formula  symmetry  case  experimental value  theory  result
Bi1 Br6 Cs1 Hg2  Pc  -  -  r²SCAN+rVV10  density 5.93 g/cm³; energy above competing phases 17 meV/atom; cohesive energy 2.32 eV/atom
γ-FeSi2  -  -  FeSi2 (Cmce): density 4.75 g/cm³ (pycnometry)  PBE  density 4.76 g/cm³; energy above competing phases 187 meV/atom; cohesive energy 4.93 eV/atom; states at Fermi level 0.88 per eV per atom
Ba3 P2 Se8  C2/c  -  -  r²SCAN+rVV10  density 4.82 g/cm³; energy above competing phases 14 meV/atom; cohesive energy 4.02 eV/atom
Ga2 Mg1 Ru1  Fm-3m  spin-restricted  -  r2SCAN  density 7.43 g/cm³; cohesive energy 3.57 eV/atom; states at Fermi level 0.55 per eV per atom
B1 Cl2 O3 Rb1 Zn2  R32  -  -  r2SCAN  density 2.94 g/cm³; energy above competing phases -4 meV/atom; cohesive energy 4.38 eV/atom
Ni3 Sb4 Th3  I-43d  -  -  r2SCAN  density 10.15 g/cm³; energy above competing phases -184 meV/atom; cohesive energy 5.20 eV/atom
Cs2TlGdTe4  I-42m  -  -  r²SCAN+rVV10  density 5.90 g/cm³; energy above competing phases 100 meV/atom; cohesive energy 3.35 eV/atom
N1 Te2 Th1  Cmcm  -  -  optB86b-vdW  density 7.97 g/cm³; energy above competing phases 83 meV/atom; states at Fermi level 0.25 per eV per atom
Be3 Se4 Zn1  Pmn2_1  -  -  r²SCAN+rVV10  density 4.63 g/cm³; energy above competing phases 15 meV/atom; cohesive energy 3.92 eV/atom
elpasolite Cs2NaScF6  Fm-3m  -  -  r2SCAN  density 4.34 g/cm³; energy above competing phases -48 meV/atom
Al1 Cr3 Mg2 O8  R-3m  -  -  r2SCAN  density 4.22 g/cm³; energy above competing phases 3 meV/atom; cohesive energy 5.66 eV/atom
LiAg2Ge  Fm-3m  -  -  PBE  density 7.37 g/cm³; energy above competing phases 1 meV/atom; cohesive energy 2.76 eV/atom; states at Fermi level 0.26 per eV per atom
Eu1 Ge1 K1 S4  P2_1  -  Eu1 Ge1 K1 S4 (monoclinic): density 3.671 g/cm³ (167 K, calculated from X-ray cell)  PBE  density 3.40 g/cm³; energy above competing phases 29 meV/atom; cohesive energy 3.81 eV/atom; states at Fermi level 0.78 per eV per atom
K2 Se5 Sn2  C2/c  -  -  r²SCAN+rVV10  density 4.42 g/cm³; energy above competing phases -7 meV/atom; cohesive energy 3.34 eV/atom
Br2 C1 Nb2  P-3m1  -  -  rev-vdW-DF2  density 6.40 g/cm³; energy above competing phases 1 meV/atom; states at Fermi level 0.28 per eV per atom
Ac1 Co1 O3  R-3c  -  -  r²SCAN+U  density 9.17 g/cm³; states at Fermi level 0.113 per eV per atom